## C40 moly disilicide, interstitial N atom (N_{i})
DD-RSH-CAM results
remark: this charge state isn't settled
d_min(N–Si), q = -1: 1.69 Å
d_min(N–Si), q = -3: 1.71 Å